| crystal | symmetry | theory | isotropic shear modulus μ (Hill approximation) [GPa] | E_VRH [GPa] | C11 [GPa] | C12 [GPa] | C44 [GPa] |
|---|---|---|---|---|---|---|---|
| cubic V6NiSi | Pm-3, #200 | MACE-MPA-0 (machine-learned potential) | 75.24 | 195.8 | 272.0 | 110.5 | 71.78 |